- cyclo[C(CHCH)CCHCHCHCH]* on Ru(10$\bar{1}$5): optB88-vdW//rev-vdW-DF2 (remark: the same calculation in rev-vdW-DF2 missed its lab check) E$_{form}$ using CH$_{4}$ gas and H$_{2}$ gas as references 6.33 eV
- atomic Rh bound to the iodine-modified Rh(111) surface (4.0 I adatoms per nm²), slab cell with a surface area of 1.01 nm²: RPBE//rev-vdW-DF2 (remark: the same calculation in rev-vdW-DF2 missed its lab check on clean surfaces) formation energy relative to Rh(s) 1.03 eV, ΔE$_{ads}$ relative to the clean surface (positive = weaker adsorption) -0.33 eV
- interstitial O in amorphous InGaZnO4 (cooled at 270 K/ps), at a site where it rests at charge 0 as a peroxide ion, with O bonded to Ga at 2.05 Å, and O bonded to Zn at 1.98 Å, In at 2.28 Å, In at 2.29 Å, Fermi level at the conduction band minimum, against ½O2: r²SCAN (remark: a learned potential made the glass; not checked against measurements, and a related check on crystals missed; one site in one model; includes a lasting rearrangement of the glass) energy required to form the defect in charge state -2 -0.90 eV
- COOH/Mo(111): optB88-vdW//rev-vdW-DF2 (remark: the same calculation in rev-vdW-DF2 missed its lab check) formation energy w.r.t. H$_{2}$O(g) + CH$_{4}$(g) + H$_{2}$(g) 0.39 eV